Calculated properties

TiV2Al4 (#139); r2SCAN; Ti 3d contribution to N(E_F) in states per eV per Ti atom: 0.91; V 3d contribution to N(E_F) in states per eV per V atom: 0.66; Al 3p contribution to N(E_F) in states per eV per Al atom: 0.064